Simulation summary

Formula  Symmetry  System  Method  E_vac − E_CBM [eV]
Ti3AsSe3  P63/m, hexagonal  (0001) facet, 3.5 Å film  DFT-r2SCAN  4.69